Formula	Space group	Functional	ΔE_f [eV per atom]
ZnGa2SiP4	Pmc21	r2SCAN+rVV10	-0.45